First-principles data

Q: What does HSE03 give for YZnPtGe$_2$ (No. 22)?
A: The calculated bandgap is 0.00 eV.

Q: What does HSE06 give for MnInAl$_2$ (No. 139)?
A: The calculated bandgap is 0.00 eV.

Task: estimate the r²SCAN result for KNa$_2$Au$_3$SbP (No. 160) (-1.6% biaxial strain parallel to (0001)).
Answer: calculated bandgap 0.24 eV

Q: What does PBE0 give for InAlBP$_3$ (No. 8)?
A: The calculated bandgap is 1.97 eV.

Q: What does HSE06 give for Zn$_3$Ga (No. 166)?
A: The calculated bandgap is 0.00 eV.

Q: What does DD-RSH-CAM give for YInGa2N4 (I-4) (-2.4% biaxial strain in the (001) plane)?
A: The calculated bandgap is 2.88 eV.

Task: estimate the PBEsol0 result for CsTiO$_6$I (No. 149) (-2% biaxial strain parallel to (0001)).
Answer: calculated bandgap 4.59 eV

Task: estimate the HSE06 result for VMo$_2$AlC$_2$ (No. 194) (same cell size and shape as TiMo$_2$AlC$_2$).
Answer: calculated bandgap 0.00 eV

Q: What does r²SCAN give for RaAuSeF (No. 129)?
A: The calculated bandgap is 0.60 eV.

Task: estimate the HISS result for ordered PtZr$_{0.5}$Ti$_{0.5}$S$_2$Se$_2$ (No. 12) (same cell size and shape as Hf$_2$ZrTiS$_4$Se$_4$).
Answer: calculated bandgap 1.29 eV

Task: estimate the MGGAC result for Ga$_2$FeAsS$_3$ (No. 8) (remark: not the ground state).
Answer: calculated bandgap 0.33 eV

Task: estimate the HSE06 result for ordered Mg$_2$Sn$_{0.5}$Si$_{0.5}$O$_4$ (No. 216).
Answer: calculated bandgap 5.05 eV

Q: What does PBEsol give for Sc$_2$N (No. 141)?
A: The calculated bandgap is 0.00 eV.

Q: What does LDA give for iron diboride (FeB$_2$) (No. 191)?
A: The calculated bandgap is 0.00 eV.

Q: What does PBEsol give for CaSiF6 (Fm-3m) (on the lattice of CaTiF6)?
A: The calculated bandgap is 6.85 eV.

Q: What does AM05 give for Mo$_2$Co$_3$Pt (No. 187)?
A: The calculated bandgap is 0.00 eV.

Q: What does r2SCAN+SOC give for CuGeSbTe (R3m) (+3.6% shear strain between [0001] and [11-20])?
A: The calculated bandgap is 0.00 eV.

Task: estimate the HSE06 result for ordered CaIn$_{0.5}$Ga$_{0.5}$N (No. 99).
Answer: calculated bandgap 0.00 eV

Q: What does SCAN give for MoSTe (No. 216)?
A: The calculated bandgap is 0.00 eV.

Q: What does DD-r2SCANH give for Ba2AuO2F (R-3m) (on the lattice of Ba2AgO2F)?
A: The calculated bandgap is 4.80 eV.

Q: What does PBEsol give for ZnCd4S2Se3 (R3m) (+2% biaxial strain in the (0001) plane, other dimensions held)?
A: The calculated bandgap is 0.48 eV.

Task: estimate the HSE06 result for Pb6CdSTe6 (R3m).
Answer: calculated bandgap 0.96 eV

Q: What does HSEsol give for NbPt$_4$ (No. 87)?
A: The calculated bandgap is 0.00 eV.

Task: estimate the rev-vdW-DF2 result for Ta7Mo (Cmmm) (-0.8% biaxial strain in the (010) plane).
Answer: calculated bandgap 0.00 eV

Q: What does HSE06 give for Cs2PdPt2Se4 (Fmmm)?
A: The calculated bandgap is 1.71 eV.

Task: estimate the PBEsol result for Ga$_2$AlPAs$_2$ (No. 119) (1 GPa).
Answer: calculated bandgap 1.33 eV

Task: estimate the r2SCAN-L result for TiCu$_2$Ir (No. 225).
Answer: calculated bandgap 0.00 eV

Task: estimate the HSE06 result for ZrNi$_2$Si$_2$ (No. 139) (-2.25% biaxial strain parallel to (110)).
Answer: calculated bandgap 0.00 eV

Q: What does vdW-DF3-opt1 give for ordered Ta$_2$W$_{0.5}$Mo$_{0.5}$Pt (No. 38)?
A: The calculated bandgap is 0.00 eV.

Experiment gives unstrained Sc2Se3 (Fddd) a band gap of 2.13 eV.
Q: What does r²SCAN give for scandium sesquiselenide (Sc$_2$Se$_3$) (No. 71) (uniaxially strained by +1% along [010], zero transverse strain)?
A: The calculated bandgap is 1.03 eV.

Task: estimate the HSE06 result for Pd$_2$In$_3$ (No. 164) (-1.6% biaxial strain parallel to (0001)).
Answer: calculated bandgap 0.00 eV

Task: estimate the GFN1-xTB (tight binding) result for Zr$_3$S$_2$Se$_4$ (No. 146) (0.5 GPa) (remark: doubtful: it relaxed to a cell whose proportions differ from the given one's by over 8%).
Answer: calculated bandgap 0.13 eV